Simulation summary

Compound; Case; Theory; Remark; dTS(Pt-Cl), breaking bond [Å]; net Bader charge on the adsorbate in the activated complex [e]; ZPE correction to the forward barrier [eV]
the reaction PtCl2(CO)2* → PtCl(CO)2* + Cl* on Si-terminated PtSi(011) (axes b < a < c) precovered with 5.7 Cl per nm²; 1.58 nm² cell; rev-vdW-DF2; "the saddle has no imaginary mode on a rigid slab; the surface itself rearranges; the saddle is mainly another motion than the bond's breaking"; 3.29; -1.16; -0.02